Simulation summary

Compound  Symmetry  Case  Method  Remark  Result
α-quartz germania  P3121  N_{O}-Y_{Ge} associate, in its lowest form at each charge  r²SCAN  the pair may not be bound; the supercell may bias an open shell's anisotropy; not checked against measurements  formation energy shift per percent of tensile biaxial (001) strain, q = -1, at E_F = E_V -84 meV/%; strain derivative of the defect formation energy for uniaxial stress along [100] (tensile strain positive), charge state -1, E_F at the VBM, minimum over defect orientations -57 meV/%; maximum strain derivative of the defect formation energy over orientations, uniaxial tension along [100], charge state -1, Fermi level at the VBM 18 meV/%
α-quartz silica  P3221  Va_{Si}-H_{i} associate, in its lowest form at each charge  r²SCAN  the supercell may bias an open shell's anisotropy; depends on the cell's size; not checked against measurements  formation energy shift per percent of tensile biaxial (001) strain, q = +1, at E_F = E_V -98 meV/%; strain derivative of the defect formation energy for uniaxial stress along [100] (tensile strain positive), charge state +1, E_F at the VBM, minimum over defect orientations -121 meV/%; maximum strain derivative of the defect formation energy over orientations, uniaxial tension along [100], charge state +1, Fermi level at the VBM 3 meV/%
bixbyite scandia  -  Al_{Sc}-Va_{O} associate, in its lowest form at each charge  r²SCAN  the supercell may bias an open shell's anisotropy; not checked against measurements  lowest (most negative or least positive) strain derivative of the formation energy among defect orientations, (001) biaxial tension, charge state +1, Fermi level at the valence band maximum 62 meV/%; upper bound over defect orientations of the formation energy change per unit tensile biaxial strain in the (001) plane, charge +1, Fermi level at VBM 111 meV/%; strain derivative of the defect formation energy for uniaxial stress along [110] (tensile strain positive), charge state +1, E_F at the VBM, minimum over defect orientations 13 meV/%; maximum strain derivative of the defect formation energy over orientations, uniaxial tension along [110], charge state +1, Fermi level at the VBM 61 meV/%
monoclinic HfO2  P21/c  La on Hf's site next to interstitial H, in its lowest form at each charge  HSE  the supercell may bias an open shell's anisotropy; not checked against measurements  formation energy shift per percent of tensile biaxial (001) strain, q = +1, at E_F = E_V -242 meV/%; formation energy strain slope, uniaxial tension ∥ [100], q = +1, E_F − E_VBM = 0 -23 meV/%